GaAlO3 [R3c, no. 161], (11-20) surface, 4.9 Å film
functional: PBEsol
surface energy: 1.7 J m⁻²

Pb3Se2Te [Immm, no. 71], (001) surface, 19.8 Å film
functional: r2SCAN
surface energy: 0.4 J m⁻²

NaGaSi2O6 clinopyroxene
functional: HSE06
calculated E_gap: 6.0 eV

VOCl [Pmmn], neutral Cl vacancy, under +1.5% of biaxial strain in the (001) plane, 24-atom cell
functional: rVV10
calculated electronic gap between occupied and empty levels: 0.000 eV